First-principles data

When one NH3 molecule on a substrate-free single-layer h-BN nanosheet with a triangular N-centered tetravacancy lined by 6 O atoms in place of the original rim atoms (at the penetration transition state) is calculated with r2SCAN+rVV10, the centre-of-mass distance to the sheet's mid-plane is 0.14 angstrom, the in-plane distance from the molecule's centre of mass to the defect centre is 0.03 angstrom, the acute angle between the line from the molecule's N to the mean of its H and the sheet's normal is 17 degrees, the Bader charge of the molecule is -0.02 e, the minimum H(molecule)–O(membrane) separation is 1.92 angstrom and the longest N-H bond length in the molecule is 1.003 Å. We ran r2SCAN+rVV10 on one CH4 molecule on free-standing graphene with a six-atom hole (one ring) whose 6 rim atoms are replaced by O (at the transition state for passing through) and found that its centre-of-mass distance to the sheet's mid-plane is 0.00 angstrom, its in-plane distance from the molecule's centre of mass to the defect centre is 0.00 angstrom, its Bader charge of the molecule is 0.01 e, its minimum H(molecule)–O(membrane) separation is 2.10 angstrom, its longest C-H bond length in the molecule is 1.079 Å and its enlargement of the opening, measured as the mean in-plane movement of the guest's nearest neighbours away from it is 0.03 angstrom.